DFT results

DD-r2SCAN run on β-silicon nitride, Mg_Si, lowest-energy configuration for each charge state (remark: not checked against measurements) finished: relaxation volume ΔV_rel of the -1 charge state, Fermi energy at the valence band edge = 9.8 Å^3, relaxation volume of the defect with charge -1, electron chemical potential at the CBM = 7.6 Å^3
r²SCAN run on baddeleyite-type hafnium oxide, C_O–F_O complex, lowest-energy configuration for each charge state (remark: not checked against measurements) finished: relaxation volume ΔV_rel of the -1 charge state, Fermi energy at the valence band edge = 8.3 Å^3, relaxation volume of the defect with charge -1, electron chemical potential at the CBM = 7.4 Å^3, ∂E^f/∂ε_biax, (001) plane, tensile ε > 0, q = -1, EF = VBM = -117 meV/%, formation energy change per unit tensile strain under [100] uniaxial stress, q = -1, EF at the valence band maximum = -104 meV/%
HSE06 run on 4H-silicon carbide, B_C–C_i complex, lowest-energy configuration for each charge state (remark: not checked against measurements) finished: relaxation volume ΔV_rel of the -1 charge state, Fermi energy at the valence band edge = 15.2 Å^3, relaxation volume of the defect with charge -1, electron chemical potential at the CBM = 14.8 Å^3, ∂E^f/∂ε_biax, (001) plane, tensile ε > 0, q = -1, EF = VBM = -393 meV/%, strain sensitivity of the defect formation energy under [100] uniaxial tensile stress, signed minimum over orientations (q = -1, Fermi level at VBM) = -191 meV/%, formation energy change per unit tensile strain under [100] uniaxial stress, highest value over orientations, q = -1, EF at the valence band maximum = -84 meV/%
HSEsol run on beta-Ga2O3 (space group C2/m), Mg on Ga's site, in its lowest form at each charge (remark: not checked against measurements) finished: Ω_rel at q = 0 = 3.8 Å^3